| Crystal | Case | Theory | Remark | Free-surface segregation energy from an interstitial site in bulk NiSi<sub>2</sub> (negative if bound), solute on the NiSi<sub>2</sub> fracture surface [eV] |
|---|---|---|---|---|
| interstitial B at the coincidence interface of Si-terminated NiSi2(111) with Ti-terminated TiN(111) | interfacial solute density of one atom per 0.88 nm², 7:12 surface cells in coincidence at 10.9°, TiN side strained by -2.8% and -2.8% | r²SCAN | not checked against measurements; an idealized interface, with no sites tried inside the TiN; the conductor would break within itself first; a host atom has crossed to the other face | -3.04 |
| interstitial C at the Si-terminated NiSi<sub>2</sub>(111)/Si-terminated 3C-SiC(111) coincidence interface | interfacial solute density of one atom per 1.13 nm², 9:13 surface cells in coincidence at 13.9°, SiC side strained by 2.9% and 2.9% | r²SCAN | not checked against measurements; an idealized interface, with no sites tried inside the SiC; the conductor would break within itself first | -1.52 |